DFT results

According to the Bethe-Salpeter equation (on r2SCAN's bands), orthorhombic Cs$_{2}$As$_{4}$O$_{7}$ (space group Pmma) has a BSE-calculated electron–hole binding energy of the lowest-lying spin-singlet exciton of 0.960 eV, an energy of the first bright exciton relative to the lowest singlet exciton of 0.000 meV, an energy difference ΔE between the first non-dark singlet state and the lowest singlet state of 0.000 meV, a first bright exciton's total oscillator strength of 0.25 per nm³, a f$_{osc}$ (first bright exciton, optimal polarization) of 0.7 per nm³ and a ΔE$_{ST}$ of 541.4 meV. According to the Bethe-Salpeter equation (on r2SCAN's bands), hexagonal SrO (strontium monoxide) (space group P6$_{3}$/mmc) has a BSE-calculated electron–hole binding energy of the lowest-lying spin-singlet exciton of 0.615 eV, an energy of the first bright exciton relative to the lowest singlet exciton of 84 meV, an energy difference ΔE between the first non-dark singlet state and the lowest singlet state of 84 meV, a first bright exciton's total oscillator strength of 1.42 per nm³, a f$_{osc}$ (first bright exciton, optimal polarization) of 4.3 per nm³ and a ΔE$_{ST}$ of 32.9 meV.